- isolated Zr adatom at the B-type step (triangular microfacet) on Cu(111): r2SCAN+rVV10 (remark: this method missed its lab check on metal adatoms; the adatom is metastable, as it's lower once it enters or rearranges the surface) adsorption energy at the step's foot, from the free atom (negative if bound) -5.322 eV
- a single Ti adatom at an A step (with a square microfacet) of Hf(0001): PBEsol (remark: the same calculation in r2SCAN+rVV10 missed its lab check on metal adatoms) adsorption energy at the step's foot, from the free atom (negative if bound) -5.322 eV
- single ruthenium adatom at a close-packed step of Au(100): r2SCAN+rVV10 (remark: this method missed its lab check on metal adatoms; the adatom is metastable, as it's lower once it enters or rearranges the surface) adsorption energy at the step's foot, from the free atom (negative if bound) -4.166 eV